{"compound": "trigonal ZrCrSb2", "space_group": "P-3m1, #164", "method": "DFT-PBEsol", "remark": "not the ground state", "density [g/cm³]": 7.322, "mean distance to the nearest neighbour [Å]": 2.746, "lattice constant a [Å]": 3.978, "lattice constant c [Å]": 6.400, "mean distance from the Zr site to its 8 nearest neighbours [Å]": 2.991}
{"compound": "orthorhombic TaNbSe5", "space_group": "Pmn21, #31", "method": "DFT-PBE", "density [g/cm³]": 4.280, "mean distance to the nearest neighbour [Å]": 2.397, "lattice constant a [Å]": 4.783, "lattice constant b [Å]": 7.077, "lattice constant c [Å]": 15.33, "mean distance from the Se site to its first shell of neighbours [Å]": 2.656}
{"compound": "cubic Si8Ge7C", "space_group": "F-43m, #216", "system": "under biaxial strain of +2% in the (001) plane", "method": "DFT-PBEsol", "density [g/cm³]": 3.820, "mean distance to the nearest neighbour [Å]": 2.278, "shortest distance from Ge to its first shell of neighbours [Å]": 2.363, "longest distance from Ge to its first shell of neighbours [Å]": 2.467, "strain normal to the (001) plane [%]": -1.720}
{"compound": "cubic Si3Ge5", "space_group": "P-43m, #215", "system": "under biaxial strain of -1% in the (001) plane", "method": "DFT-PBE", "density [g/cm³]": 4.175, "mean distance to the nearest neighbour [Å]": 2.431, "shortest distance from Si to its first shell of neighbours [Å]": 2.426, "longest distance from Si to its first shell of neighbours [Å]": 2.426, "strain normal to the (001) plane [%]": 0.702}
{"compound": "orthorhombic Ga3Al3NSb5", "space_group": "Pmm2, #25", "method": "DFT-PBE", "density [g/cm³]": 4.777, "mean distance to the nearest neighbour [Å]": 2.554, "lattice constant a [Å]": 4.218, "lattice constant b [Å]": 4.222, "lattice constant c [Å]": 17.82, "mean distance from the Sb site to its 4 nearest neighbours [Å]": 2.658}
{"compound": "orthorhombic selenium (Se)", "space_group": "Pbam, #55", "method": "PBE+D3(BJ)", "density [g/cm³]": 5.952, "mean distance to the nearest neighbour [Å]": 2.582, "lattice constant a [Å]": 4.000, "lattice constant b [Å]": 7.919, "lattice constant c [Å]": 2.782, "shortest distance from Se to another atom [Å]": 2.582, "observed": "Se (hexagonal, P3121): density = 4.8 g/cm³ (300 K)"}
{"compound": "parascandolaite (potassium magnesium fluoride)", "method": "DFT-PBE", "density [g/cm³]": 3.019, "mean distance to the nearest neighbour [Å]": 2.191, "lattice constant a [Å]": 4.046, "mean distance from the Mg site to its 6 nearest neighbours [Å]": 2.023, "observed": "density = 3.15 g/cm³ (perovskite, single crystal, 293 K, bulk density), a = 3.973 Å (perovskite, pseudocubic one-formula cell)"}
{"compound": "rhombohedral Ge2SeTe", "space_group": "R-3m, #166", "method": "DFT-PBEsol", "density [g/cm³]": 6.202, "mean distance to the nearest neighbour [Å]": 2.836, "lattice constant a [Å]": 4.059, "lattice constant c [Å]": 19.81, "mean distance from the Ge site to its 6 nearest neighbours [Å]": 2.868}
{"compound": "λ-tantalum pentoxide", "system": "at 10 GPa", "method": "DFT-PBEsol", "density [g/cm³]": 8.932, "mean distance to the nearest neighbour [Å]": 1.934, "shortest distance from Ta to another atom [Å]": 1.903, "observed": "Ta2O5 (orthorhombic) at ambient pressure: density = 8 g/cm³"}
{"compound": "BaSO3", "space_group": "P21/m", "method": "DFT-PBEsol", "density [g/cm³]": 4.537, "mean distance to the nearest neighbour [Å]": 1.785, "lattice constant a [Å]": 4.616, "lattice constant b [Å]": 5.456, "lattice constant c [Å]": 6.574, "β of the conventional cell [°]": 106.0, "observed": "density = 4.44 g/cm³ (monoclinic, 298 K)"}
{"compound": "monoclinic V3PtSi4", "space_group": "Pm, #6", "method": "DFT-PBEsol", "density [g/cm³]": 7.234, "mean distance to the nearest neighbour [Å]": 2.430, "lattice constant a [Å]": 4.739, "lattice constant b [Å]": 3.979, "lattice constant c [Å]": 5.612, "β of the conventional cell [°]": 93.18}
{"compound": "cubic TiCo2Bi", "space_group": "Fm-3m, #225", "method": "DFT-PBE", "density [g/cm³]": 10.29, "mean distance to the nearest neighbour [Å]": 2.698, "lattice constant a [Å]": 6.231, "mean distance from the Bi site to its 8 nearest neighbours [Å]": 2.698}
{"compound": "orthorhombic InGaAlN3", "space_group": "Imm2, #44", "method": "DFT-PBEsol", "density [g/cm³]": 5.705, "mean distance to the nearest neighbour [Å]": 1.964, "lattice constant a [Å]": 3.257, "lattice constant b [Å]": 3.259, "lattice constant c [Å]": 13.90, "mean distance from the N site to its 4 nearest neighbours [Å]": 2.003}
{"compound": "magnesium aluminate spinel", "space_group": "Fd-3m, #227", "method": "DFT-r2SCAN", "density [g/cm³]": 3.586, "mean distance to the nearest neighbour [Å]": 1.919, "lattice constant a [Å]": 8.078, "mean distance from the Mg site to its 4 nearest neighbours [Å]": 1.938, "observed": "density = 3.58 g/cm³ (spinel, transparent ceramic), a = 8.083 Å (spinel, 299 K, synthetic)"}
{"compound": "rhombohedral Li2NbBiO6", "space_group": "R3, #146", "system": "R3 configuration, 54% heteroatomic pairs", "method": "DFT-PBEsol", "density [g/cm³]": 5.748, "mean distance to the nearest neighbour [Å]": 1.959, "lattice constant a [Å]": 5.341, "lattice constant c [Å]": 28.90}
{"compound": "rhombohedral TiPS3", "space_group": "R-3, #148", "method": "PBE+D3(BJ)", "density [g/cm³]": 3.204, "mean distance to the nearest neighbour [Å]": 2.144, "lattice constant a [Å]": 5.859, "lattice constant c [Å]": 18.31, "mean distance from the S site to its first shell of neighbours [Å]": 2.059}
{"compound": "orthorhombic strontium zirconate (SrZrO3)", "space_group": "Cmcm, #63", "method": "DFT-PBEsol", "density [g/cm³]": 5.477, "mean distance to the nearest neighbour [Å]": 2.187, "lattice constant a [Å]": 8.139, "lattice constant b [Å]": 8.244, "lattice constant c [Å]": 8.200, "shortest distance from Zr to another atom [Å]": 2.088, "observed": "SrZrO3 (Pnma): density = 5.48 g/cm³"}
{"compound": "TaTiSi4", "space_group": "Amm2", "method": "DFT-PBEsol", "density [g/cm³]": 6.594, "mean distance to the nearest neighbour [Å]": 2.506, "lattice constant a [Å]": 3.577, "lattice constant b [Å]": 3.533, "lattice constant c [Å]": 13.60, "mean distance from the Ta site to its 10 nearest neighbours [Å]": 2.700}
{"compound": "In2SbAs", "space_group": "P-4m2", "method": "DFT-PBEsol", "density [g/cm³]": 5.639, "mean distance to the nearest neighbour [Å]": 2.703, "lattice constant a [Å]": 4.462, "lattice constant c [Å]": 6.305, "mean distance from the In site to its 4 nearest neighbours [Å]": 2.733}
{"compound": "tetragonal Ca2ZrRuO6", "space_group": "P4/mmm, #123", "method": "DFT-r2SCAN", "density [g/cm³]": 4.746, "mean distance to the nearest neighbour [Å]": 2.137, "lattice constant a [Å]": 4.012, "lattice constant c [Å]": 8.009, "mean distance from the Ca site to its 12 nearest neighbours [Å]": 2.836}
{"compound": "B20 cobalt monosilicide", "space_group": "P213, #198", "system": "uniaxial strain ∥ [110]: -3%", "method": "DFT-PBEsol", "density [g/cm³]": 6.951, "mean distance to the nearest neighbour [Å]": 2.274, "shortest distance from Si to its first shell of neighbours [Å]": 2.264, "longest distance from Si to its first shell of neighbours [Å]": 2.733, "observed": "unstrained CoSi (cubic, P213): density = 6.6 g/cm³"}
{"compound": "trigonal Ga3B3N5As", "space_group": "P3m1, #156", "method": "PBE+D3(BJ)", "density [g/cm³]": 5.374, "mean distance to the nearest neighbour [Å]": 1.747, "lattice constant a [Å]": 2.801, "lattice constant c [Å]": 17.57, "mean distance from the As site to its first shell of neighbours [Å]": 2.453}
{"compound": "orthorhombic NiCoB2", "space_group": "Pmn21, #31", "method": "DFT-PBE", "density [g/cm³]": 7.286, "mean distance to the nearest neighbour [Å]": 1.955, "lattice constant a [Å]": 2.985, "lattice constant b [Å]": 5.432, "lattice constant c [Å]": 3.915, "mean distance from the Ni site to its 7 nearest neighbours [Å]": 2.165}
{"compound": "Ni5Pd", "space_group": "P-3m1", "method": "DFT-PBEsol", "density [g/cm³]": 9.822, "mean distance to the nearest neighbour [Å]": 2.454, "lattice constant a [Å]": 2.528, "lattice constant c [Å]": 24.42, "mean distance from the Ni site to its 12 nearest neighbours [Å]": 2.494}